Simulation summary

| Crystal | Case | Theory | Remark | Result |
|---|---|---|---|---|
| Si(OEt)4 adsorbed on bare C54-TiSi2(001) | molecularly adsorbed at 0.64 per nm² | rev-vdW-DF2 | the thin slab distorts; the surface is metastable, as it has a lower form | shortest bond from adsorbate O to surface Ti 2.01 Å |
| RuO₄ adsorbed on TiN(111) terminated by a NH monolayer that continues the N sublattice | molecularly adsorbed at 1.08 per nm² | vdW-DF2 | an idealized termination; a bond of the surface opens | shortest bond from adsorbate O to surface Ti 1.95 Å |
| BuPO3H2 adsorbed on hydroxylated anatase TiO2(001), with 4.7 terminal OH per nm² | molecularly adsorbed at 0.78 per nm² | r²SCAN+rVV10 | the real surface's reconstruction is left out | shortest bond from adsorbate O to surface Ti 1.93 Å; shortest hydrogen bond (O-H···O, from the adsorbate's H to the acceptor) 1.39 Å; largest change in O-H bond length on adsorption 0.107 Å; largest change in P-O bond length on adsorption -0.066 Å; largest change in C-C bond length on adsorption 0.011 Å |
| adsorbed H₂O on bare Ti(0001) | molecularly adsorbed at 0.84 per nm² | r²SCAN+rVV10 | the slab's magnetism is unchecked; the slab's magnetism is probably much exaggerated; at best metastable, as a reacted form is lower in r2SCAN+rVV10 | shortest bond from adsorbate O to surface Ti 2.21 Å; largest change in O-H bond length on adsorption 0.009 Å |